With PET-OMat-S (machine-learned potential), we obtain for GaInSb$_{2}$ (space group P3m1) (at p = 1 GPa) (remark: without LO-TO splitting) a highest phonon wavenumber at q = 0 (without LO–TO splitting) of 196 1/cm.
With DFT-LDA, we obtain for Hf2Zr2TiN5 (space group I4mm) (+1.2% shear strain between [001] and [110]) a density of states within about 0.2 eV of the Fermi energy of 0.355 states/eV per atom, a ΔE vs. the undeformed cell of 0.614 meV per atom and a shear stress of 1.517 GPa.
Calculations on TiSi$_{2}$GeO$_{8}$ (space group P$\bar{1}$) with DFT (r2SCAN) yield a formation enthalpy of -2.71 eV per atom.
Calculations on MoTa (space group Pm$\bar{3}$m) with EAM (force field) yield a bulk modulus B of 218 GPa.
With DFT (PBE), we obtain for iron diboride (space group P6/mmm) (uniaxially strained by +2.4% along [0001]) a net spin moment of 0.24 μB per atom.
With SevenNet-l3i5 (machine-learned potential), we obtain for Al$_{4}$P$_{2}$AsSb (space group Pmm2) a volume per atom of 23.7 Å3/atom.
With MACE-MPA-0 (machine-learned potential), we obtain for AlGa$_{3}$AsSb$_{3}$ (space group P3m1) (under biaxial strain of +1% in the (10$\bar{1}$0) plane) a volume per atom of 28.7 Å3/atom.
Calculations on Ga$_{3}$InSb$_{3}$As (space group Amm2) with DFT (r2SCAN) yield a formation enthalpy of -0.22 eV per atom.